DFT results

Task: estimate the r²SCAN+rVV10 result for the reaction N-SiH2Cl* + N → N-SiHCl* + NH (hydrogen abstraction by a radical; following N-H* + SiH2Cl2 → N-SiH2Cl* + HCl; the grafted Si is bonded to one NH of the surface) on β-Si3N4(0001) functionalized with 6.0 NH2 and 6.0 NH per square nanometer (A_cell = 1.50 nm²) (remark: no other adsorption site was searched).
Answer: zero-point correction to the adsorption energy before reaction 0.01 eV